Hg3SnF6 (space group R-3) by r2SCAN with independent particles and HSE06's gap, where absorption reaches 1 per μm (remark: by direct transitions alone, 0.37 eV above the indirect gap) → photon energy at which absorption reaches 1 per μm 3.37 eV
K₂HgSnTe₄ (space group I4̄2m) by r2SCAN+rVV10 with independent particles and HSE06's gap, where absorption reaches 1 per μm (remark: by direct transitions alone, 0.51 eV above the indirect gap) → photon energy at which absorption reaches 1 per μm 1.61 eV
SrSbO3 (space group P21/c) by r2SCAN with independent particles and HSE06's gap, where absorption reaches 1 per μm (remark: by direct transitions alone, 0.86 eV above the indirect gap) → photon energy at which absorption reaches 1 per μm 2.87 eV
SbPTe3 (space group R3m) by r2SCAN+rVV10 with independent particles and HSE06's gap, where absorption reaches 1 per μm → photon energy at which absorption reaches 1 per μm 0.43 eV